{"compound": "Hf₃Zn", "space_group": "Pm3̄m, cubic", "method": "r2SCAN", "electron occupation of the 5d subshell per hafnium atom": 3.3, "occupied Hf 5d band center relative to the Fermi level [eV]": -1.55, "electron occupation of the 3d subshell per zinc atom": 9.9, "occupied Zn 3d band center relative to the Fermi level [eV]": -6.87}